We ran r2SCAN on a (010)-oriented surface of magnesium ruthenium phosphide (MgRu2P) (Cmcm) and found that its work function Φ is 3.23 eV.

We ran r2SCAN+rVV10 on sodium tin oxide (Na4SnO3) (Cc) and found that its ΔE_f is -1.56 eV/atom.

When Mg2Cd2Te3Se (Cm) is calculated with r2SCAN+rVV10, the shear modulus G is 14 GPa and the E is 38 GPa.

When sodium tantalum nitride (NaTaN2) (R-3m) is calculated with HSE06, the theoretical band gap is 2.25 eV.

We ran r2SCAN on a (102)-oriented surface of palladium sulfide (PdS) (P4_2/mmc) and found that its E_surf is 0.86 J/m^2.

We ran r2SCAN on europium cobalt silicide (EuCo9Si2) (I4_1/amd) and found that its bulk modulus is 143 GPa.

We ran r2SCAN+rVV10 on hafnium selenide (Hf2Se3) (Cc) and found that its ω_p (E ∥ a) is 3.64 eV, its plasma frequency for light polarized along b is 3.80 eV, its intraband plasma frequency for c-axis polarisation is 1.50 eV and its maximum directional plasma frequency ω_p,max is 3.80 eV.

When a (111)-oriented surface of Y2Ni2In intermetallic (Cmmm) (nonmagnetic calculation) is calculated with r2SCAN, the work function Φ is 3.59 eV.

When PbGeSe2 (Pm) is calculated with r2SCAN+rVV10, the largest eigenvalue of κ_lat (r2SCAN, phonon BTE, T = 300 K) is 2.17 W/m-K.

When Hf2Mn3Ir intermetallic (R-3m) is calculated with r2SCAN, the shear modulus G is 89 GPa and the E is 219 GPa.

When zinc tin oxide (Zn2SnO4) (R-3) is calculated with HSE06, the magnetization M is 0.00 μB per atom.

We ran r2SCAN+rVV10 on Sc2GeTe (R-3m) and found that its mass density is 5.21 g/cm^3, its energy relative to competing phases is 20 meV/atom, its cohesive energy per atom is 4.95 eV/atom and its DOS at E_F is 0.14 per eV per atom.